Simulation summary

Crystal & System & Functional & Remark & Typical d_NN(Rh–Rh) [Å] & Representative nearest-Ta distance for Rh atoms [Å] & Typical d_NN(Ta–Ta) [Å] \\
\hline
amorphous Rh35Ta65 & melt-quenched & DFT (PBEsol) & a learned potential made the glass & 2.70 & 2.56 & 2.75 \\